According to DD-RSH-CAM, F on O's site in BaSrZn2O2Se2 [P3m1] (site 1c at 2/3 1/3 0.45) (remark: further charges may be stable) has a transition level ε(1+/1-) measured from the VBM of 3.89 eV and a transition level ε(1+/1-) measured down from the CBM of 0.13 eV.
At the r²SCAN level, P incorporated on the Si sublattice adjacent to a vacancy on the Hf sublattice in zircon-type HfO$_4$Si (remark: P_Si–v_Hf(-5) may not be converged; P_Si–v_Hf can rearrange into a lower defect) shows a metastable transition level ε(4-/5-) measured from the VBM of 4.57 eV.